DFT results

We ran GGA-PBEsol on the (110) surface of N5Sc4Y (I4/m) (thickness t = 10.2 Å) and found that its surface formation energy is 1.96 J m-2.
When the (11-20) surface of As2CaGaLi (P3m1) (thickness t = 8.3 Å) is calculated with LDA (remark: doubtful: it includes the strain energy of another functional's geometry), the surface formation energy is 0.77 J m-2.
When the (110) surface of NiSiTa (F-43m) (thickness t = 6.0 Å) is calculated with GGA-PBEsol, the surface formation energy is 2.19 J m-2.
We ran revPBE on the (010) surface of C54 Si2Ti (Fddd) (thickness t = 6.2 Å) (remark: doubtful: it includes the strain energy of another functional's geometry) and found that its surface formation energy is 1.73 J m-2.
We ran SevenNet-0 (machine-learned potential) on the (110) surface of chalcopyrite As2GeMg (thickness t = 10.6 Å) and found that its surface formation energy is 0.55 J m-2.
We ran GGA-PBE on the (0001) surface of C40 Si2Ta (thickness t = 8.7 Å) (remark: doubtful: it includes the strain energy of another functional's geometry) and found that its surface formation energy is 2.31 J m-2.
We ran WC on the (001) surface of Al4Ti (C2/m) (thickness t = 10.2 Å) (remark: doubtful: it includes the strain energy of another functional's geometry) and found that its surface formation energy is 1.37 J m-2.
We ran MACE-MPA-0 (machine-learned potential) on the (11-20) surface of NSr2 (R-3m) (thickness t = 7.6 Å) and found that its surface formation energy is 0.52 J m-2.
We ran r2SCAN+rVV10 on the (11-20) surface of In2PSb (P3m1) (6.6 Å film) (remark: doubtful: it includes the strain energy of another functional's geometry) and found that its surface formation energy is 0.56 J m-2.
When the (100) surface of Ga3Al2P3As2 (Imm2) (5.9 Å film) is calculated with SevenNet-l3i5 (machine-learned potential), the surface formation energy is 0.76 J m-2.
We ran GGA-PBE on the (010) surface of HfN6Zr5 (C2/m) (thickness t = 9.6 Å) (remark: doubtful: it includes the strain energy of another functional's geometry) and found that its surface formation energy is 2.49 J m-2.
When the (11-20) surface of CoO2Pt delafossite (thickness t = 8.4 Å) is calculated with SevenNet-0 (machine-learned potential), the surface formation energy is 0.55 J m-2.